Computed values

With HSE06 (relaxed in HSE06), we obtain for oxygen interstitial defect in a-Ga-Zn-O, Ga/Zn = 5/1 (at a site where it rests at charge 0 as a peroxide ion, with O bonded to Ga at 1.89 Å, and O bonded to Ga at 1.93 Å, Ga at 1.96 Å, Fermi level at the conduction band minimum, against ½O2) (remark: a learned potential made the glass; not checked against measurements, and a related check on crystals missed; one site in one model) a charged-state formation energy (q = -2) of -2.02 eV.